According to r²SCAN+rVV10, CaZn₂P₂(101̄1)/Si₃Ge(110) [diamond structure (100)] has a minimum interfacial distance of 2.28 Å and an interface dipole of -1.05 eV.
At the r²SCAN+rVV10 level, Nb₂GaC(0001)/Ge₂Sb₂Te₅(0001) shows a minimum interfacial distance of 2.71 Å and an interface dipole of 0.01 eV.
At the DFT-r2SCAN level, the Zr₂Co/InP(001) contact shows a γ_int of -1.39 J/m2.
At the r²SCAN+rVV10 with HSE06 band edges level, F-43m ZnS(110) on R-3 MgPdF6(01-12) shows an Ev(film) - Ev(substrate) of 3.06 eV and an Ec(film) - Ec(substrate) of 2.23 eV.
According to r²SCAN+rVV10 with HSE06 band edges, a Co₂Si(101)/CdGeAs₂(110) Schottky contact (remark: this method failed a lab check: a barrier's change between two metals on one substrate) has an electron injection barrier of 0.13 eV and a hole injection barrier of 0.32 eV.
According to r²SCAN+rVV10, Al(001) in contact with Mo₂N(001) has an equilibrium interfacial distance d0 of 1.92 Å.
At the r²SCAN+rVV10 with HSE06 band edges level, CuPd(110) in contact with TeO₂(101) shows an electron injection barrier of 1.62 eV.
At the r²SCAN+rVV10 level, GaF₃(011̄2)/TeO₂(100) shows a work of interfacial separation of 0.17 J/m2, a minimum interfacial distance of 2.73 Å and an interface dipole of 0.03 eV.